organosilicate glass (SiCOH) with two methyl groups to three Si (modelled as Si27C18O45H54), one H2 molecule, at one cell's lowest site, centred 2.83 Å from the nearest atom of the undisturbed glass, closest contact H to H 2.81 Å, at rest / r2SCAN+rVV10 (remark: the glass is a bond-switching model) / QTAIM charge of the molecule 0.00 e / intramolecular bond length 0.747 Å / Δr_max of the host atoms 0.14 Å / ΔE_strain of the amorphous host 0.00 eV
Si32P4O74 supercell representing PSG with Si/P = 8, one Cl2 molecule, solute at rest in its lowest-energy site in one amorphous cell, centred 3.14 Å from the nearest atom of the solute-free host, minimum solute–host separation r(Cl–O) = 2.94 Å / r2SCAN+rVV10 (remark: the glass is a bond-switching model) / QTAIM charge of the molecule -0.01 e / intramolecular bond length 1.983 Å / Δr_max of the host atoms 0.20 Å / ΔE_strain of the amorphous host 0.06 eV
SiO2 glass with six Si atoms per OH group (represented by Si36O75H6), one NH3 molecule, single-cell bottleneck in a ring containing 10 silicon and 10 oxygen atoms, center-to-nearest-atom distance 2.37 Å in the pristine glass, closest approach 1.88 Å between H and O, evaluated at the transition state / r2SCAN+rVV10 (remark: the glass is a bond-switching model; a lower path may be missing) / QTAIM charge of the molecule 0.01 e / greatest distance between bonded atoms of the molecule 1.018 Å / Δr_max of the host atoms 0.37 Å / ΔE_strain of the amorphous host 0.30 eV
densified amorphous SiO2, one H2 molecule, at one cell's lowest site, centred 2.99 Å from the nearest atom of the undisturbed glass, closest contact H to O 2.69 Å, at rest / r2SCAN+rVV10 (remark: the glass is a bond-switching model) / QTAIM charge of the molecule 0.00 e / intramolecular bond length 0.747 Å / Δr_max of the host atoms 0.02 Å / ΔE_strain of the amorphous host 0.00 eV
amorphous SiC:H with a hydrogen content of 42 at.% (simulation cell Si40C44H60), one N2 molecule, solute at rest in its lowest-energy site in one amorphous cell, centred 2.3 Å from the nearest atom of the solute-free host, minimum solute–host separation r(N–H) = 2.43 Å / r2SCAN+rVV10 (remark: the glass is a bond-switching model) / QTAIM charge of the molecule -0.05 e / intramolecular bond length 1.114 Å / Δr_max of the host atoms 0.30 Å / ΔE_strain of the amorphous host 0.05 eV
amorphous SiN:H network in which H makes up 20% of the atoms (Si44N62H26 cell), one CO2 molecule, solute at rest in its lowest-energy site in one amorphous cell, centred 2.61 Å from the nearest atom of the solute-free host, minimum solute–host separation r(O–H) = 2.14 Å / r2SCAN+rVV10 (remark: the glass is a bond-switching model; for the intact gas, which may also react with the glass) / QTAIM charge of the molecule -0.03 e / greatest distance between bonded atoms of the molecule 1.169 Å / Δr_max of the host atoms 0.12 Å / ΔE_strain of the amorphous host 0.01 eV
Al2SiO5 (amorphous), one H2 molecule, solute at rest in its lowest-energy site in one amorphous cell, centred 2.57 Å from the nearest atom of the solute-free host, minimum solute–host separation r(H–O) = 2.38 Å / r2SCAN+rVV10 (remark: a learned potential made the glass) / QTAIM charge of the molecule 0.00 e / intramolecular bond length 0.745 Å / Δr_max of the host atoms 0.06 Å / ΔE_strain of the amorphous host 0.02 eV
amorphous SiBCN with 8% H (modelled as Si28B24N54C8H10), one CO molecule, at one cell's bottleneck, in a ring of 8 Si, 3 B and 11 N atoms, centred 2 Å from the nearest atom of the undisturbed glass, closest contact O to H 2.20 Å, at the transition state / r2SCAN+rVV10 (remark: the glass is a bond-switching model; for the intact gas, which may also react with the glass) / QTAIM charge of the molecule -0.06 e / intramolecular bond length 1.139 Å / Δr_max of the host atoms 0.28 Å / ΔE_strain of the amorphous host 0.27 eV
amorphous SiOCN containing 11 atomic percent hydrogen (modeled as Si40O40N18C10H14), one H2 molecule, TS structure at one cell's bottleneck, ring: 11 Si, 5 N, 6 O, center to nearest atom of undisturbed glass: 1.84 Å, shortest contact: H–H 1.86 Å / r2SCAN+rVV10 (remark: the glass is a bond-switching model; one of the path's saddles is unconfirmed, so the barrier may be too low) / QTAIM charge of the molecule 0.01 e / intramolecular bond length 0.746 Å / Δr_max of the host atoms 0.12 Å / ΔE_strain of the amorphous host 0.01 eV
a-C:H with 36 at.% H (modeled as C96H54), one H2O molecule, site of lowest insertion energy in one supercell, nearest atom of the unperturbed glass 2.35 Å from its center, tightest contact H–H 1.95 Å, thermal motion neglected / r2SCAN+rVV10 (remark: the glass is a bond-switching model; for the intact gas, which may also react with the glass) / QTAIM charge of the molecule -0.02 e / greatest distance between bonded atoms of the molecule 0.971 Å / Δr_max of the host atoms 0.05 Å / ΔE_strain of the amorphous host 0.01 eV
Al2O3 (amorphous), one H2O molecule, solute at rest in its lowest-energy site in one amorphous cell, centred 2 Å from the nearest atom of the solute-free host, minimum solute–host separation r(H–O) = 1.42 Å / r2SCAN+rVV10 (remark: a learned potential made the glass; for the intact gas, which may also react with the glass) / QTAIM charge of the molecule -0.10 e / greatest distance between bonded atoms of the molecule 1.014 Å / Δr_max of the host atoms 0.22 Å / ΔE_strain of the amorphous host 0.80 eV
amorphous carbon-doped silicon oxide (SiCOH) with a methyl/Si molar ratio of one third (represented by Si30C10O55H30), one NO molecule, solute at rest in its lowest-energy site in one amorphous cell, centred 2.81 Å from the nearest atom of the solute-free host, minimum solute–host separation r(O–H) = 2.53 Å / r2SCAN+rVV10 (remark: the glass is a bond-switching model; the search can miss sites where the gas takes an electron or reacts) / QTAIM charge of the molecule -0.02 e / fraction of the free-molecule spin retained on the molecule 0.99 / intramolecular bond length 1.166 Å / Δr_max of the host atoms 0.17 Å / ΔE_strain of the amorphous host 0.01 eV